According to HSE06, a pair made of sodium substituting for magnesium and nitrogen substituting for oxygen in rock-salt magnesium oxide (charge +1, spin 1/2, about Cs symmetry, nucleus: Mg with 5 O at 1.93 to 2.15 Å and 1 N at 1.97 Å, 1.97 Å from the atom with the most spin) (remark: this charge is never the stable one) has a quadrupole coupling eQVzz/h of ²⁵Mg of 10.8 MHz, a field-gradient asymmetry η of 0.84, a net spin on the atom (in its Voronoi cell) of -0.003 electrons, a net s spin on the atom (in its PAW sphere) of -0.001 electrons, a net p spin on the atom (in its PAW sphere) of -0.002 electrons and a net d spin on the atom (in its PAW sphere) of -0.001 electrons.